Zr2Ni2P3 (space group P-1), Al substituting for Ni (site 1 of 2), 1 in 8 | PBEsol+DMFT | highest long-lived on-site d-electron moment in the paramagnetic (PM) phase 0.049 μB | largest instantaneous d-electron local moment 0.996 μB
Ti6Al2O, (0001) film, about 9 Å thick (on the ordered crystal's own axes), with Sn for the outermost Ti | PBEsol+DMFT | highest long-lived on-site d-electron moment in the paramagnetic (PM) phase 0.184 μB | largest instantaneous d-electron local moment 1.608 μB | effective mass enhancement 1.153
monoclinic C$_{5}$Mo$_{2}$Si$_{3}$ (space group Cm) | PBEsol+DMFT | highest long-lived on-site d-electron moment in the paramagnetic (PM) phase 0.183 μB | largest instantaneous d-electron local moment 1.737 μB
ZnBi2MnO6 (space group R3), neutral Bi vacancy (site 2 of 2), 30-atom cell | PBEsol+DMFT | highest long-lived on-site d-electron moment in the paramagnetic (PM) phase 2.767 μB | largest instantaneous d-electron local moment 3.044 μB
tetragonal AlCrMn$_{2}$(110) (space group P4/mmm), 4.0 Å slab | PBEsol+DMFT | highest long-lived on-site d-electron moment in the paramagnetic (PM) phase 1.907 μB | largest instantaneous d-electron local moment 2.703 μB | effective mass enhancement 3.557
tetragonal CoTi$_{4}$Zn$_{3}$ (space group P4/mmm) | PBEsol+DMFT | highest long-lived on-site d-electron moment in the paramagnetic (PM) phase 0.430 μB | largest instantaneous d-electron local moment 1.746 μB
trigonal Ba$_{3}$Bi$_{2}$FeO$_{9}$ (space group P$\bar{3}$m1), neutral missing O atom (v$_{\mathrm{O}}$) (next to 2 Bi), supercell size: 30 atoms | PBEsol+DMFT | highest long-lived on-site d-electron moment in the paramagnetic (PM) phase 4.058 μB | largest instantaneous d-electron local moment 4.171 μB
trigonal CoIrO$_{6}$Pb (space group P312), neutral native Pb interstitial (Pb$_{\mathrm{i}}$), supercell size: 27 atoms | PBEsol+DMFT | highest long-lived on-site d-electron moment in the paramagnetic (PM) phase 0.074 μB | largest instantaneous d-electron local moment 1.222 μB
Co2AgAl3 (space group P4/mmm) | PBEsol+DMFT | highest long-lived on-site d-electron moment in the paramagnetic (PM) phase 0.212 μB | largest instantaneous d-electron local moment 1.321 μB | effective mass enhancement 1.375
tetragonal Pt$_{2}$Si$_{2}$TiZr (space group P$\bar{4}$m2) | PBEsol+DMFT | highest long-lived on-site d-electron moment in the paramagnetic (PM) phase 0.000 μB | largest instantaneous d-electron local moment 1.565 μB
cubic BiRhS (space group P2$_{1}$3) | PBEsol+DMFT | highest long-lived on-site d-electron moment in the paramagnetic (PM) phase 0.044 μB | largest instantaneous d-electron local moment 1.167 μB
cubic HfNi$_{4}$Pt (space group F$\bar{4}$3m), substitutional Co on the Pt site (Co$_{\mathrm{Pt}}$), 1 out of 4 | PBEsol+DMFT | highest long-lived on-site d-electron moment in the paramagnetic (PM) phase 1.614 μB | largest instantaneous d-electron local moment 1.853 μB
tetragonal MnPd$_{2}$Te$_{4}$ (space group I4$_{1}$/amd), substitutional As on the Te site (As$_{\mathrm{Te}}$), 1 out of 16 | PBEsol+DMFT | highest long-lived on-site d-electron moment in the paramagnetic (PM) phase 3.344 μB | largest instantaneous d-electron local moment 3.555 μB
C15 Co$_{2}$La (space group Fd$\bar{3}$m) | PBEsol+DMFT | highest long-lived on-site d-electron moment in the paramagnetic (PM) phase 0.489 μB | largest instantaneous d-electron local moment 1.530 μB | effective mass enhancement 1.864
Pd2AuSi4 (space group R-3m), neutral Pd-on-Si antisite (6-fold site), 28-atom cell | PBEsol+DMFT | highest long-lived on-site d-electron moment in the paramagnetic (PM) phase 0.027 μB | largest instantaneous d-electron local moment 0.789 μB
tetragonal Al$_{2}$Co$_{2}$IrRhTi$_{2}$ (space group P$\bar{4}$m2), substitutional Fe on the Co site (Fe$_{\mathrm{Co}}$) (site 1 of 2), 1 out of 8 | PBEsol+DMFT | highest long-lived on-site d-electron moment in the paramagnetic (PM) phase 0.617 μB | largest instantaneous d-electron local moment 1.704 μB
monoclinic CdTi$_{2}$ (space group C2/m) | PBEsol+DMFT | highest long-lived on-site d-electron moment in the paramagnetic (PM) phase 0.126 μB | largest instantaneous d-electron local moment 1.697 μB | effective mass enhancement 1.209
tetragonal CoRh$_{4}$ (space group I4/m) | PBEsol+DMFT | highest long-lived on-site d-electron moment in the paramagnetic (PM) phase 1.016 μB | largest instantaneous d-electron local moment 1.763 μB | effective mass enhancement 1.736
tetragonal Co$_{5}$Fe$_{3}$ (space group P4mm), substitutional Ga on the Co site (Ga$_{\mathrm{Co}}$) (site 1 of 5), 1 out of 20 | PBEsol+DMFT | highest long-lived on-site d-electron moment in the paramagnetic (PM) phase 2.385 μB | largest instantaneous d-electron local moment 2.668 μB
tetragonal CrMo$_{3}$(110) (space group P4/mmm), 8.7 Å slab | PBEsol+DMFT | highest long-lived on-site d-electron moment in the paramagnetic (PM) phase 0.530 μB | largest instantaneous d-electron local moment 2.135 μB | effective mass enhancement 1.248
trigonal Ga$_{2}$Mn$_{2}$Si (space group P$\bar{3}$m1) | PBEsol+DMFT | highest long-lived on-site d-electron moment in the paramagnetic (PM) phase 1.703 μB | largest instantaneous d-electron local moment 2.493 μB | effective mass enhancement 3.763
orthorhombic Al$_{2}$FeMn(110) (space group Cmcm), 4.1 Å slab | PBEsol+DMFT | highest long-lived on-site d-electron moment in the paramagnetic (PM) phase 3.083 μB | largest instantaneous d-electron local moment 3.315 μB
rhombohedral Cr$_{2}$GaN(11$\bar{2}$0) (space group R3m), 5.7 Å slab | PBEsol+DMFT | highest long-lived on-site d-electron moment in the paramagnetic (PM) phase 2.876 μB | largest instantaneous d-electron local moment 3.254 μB
Si2CN4 (space group Aea2), Rh substituting for Si, 25% Rh | PBEsol+DMFT | highest long-lived on-site d-electron moment in the paramagnetic (PM) phase 0.520 μB | largest instantaneous d-electron local moment 1.343 μB